{"compound": "low-density amorphous structure of InGaZnO4 at 4.75 grams per cubic centimetre", "system": "In atom (bonded to 4 O at 2.02 to 2.10 Å), defect-free, melt-quenched sample 2", "method": "LAK on r2SCAN geometries", "remark": "such values missed their lab check, which had only other elements; a learned potential made the glass", "¹¹⁵In quadrupolar coupling constant C_Q [MHz]": -263}